DFT results

Crystal & Space group & Case & Method & Result \\
\hline
TaRu$_3$ & I4/mmm, No. 139 & fixed TaAl$_3$ cell & r2SCAN & bulk modulus B$_0$ 216 GPa \\
NbMo3Se3Te5 & P3m1 & - & rev-vdW-DF2 & formation energy -0.42 eV atom⁻¹ \\